Computed values

RbKPb2S3 [Cm] was studied in r²SCAN (remark: doubtful: the cell and its end members may not have kept one structure), where its ΔH_mix relative to K2Pb2S3 (C2/m) and Rb2Pb2S3 (C2/m) equals -0.123 meV/atom.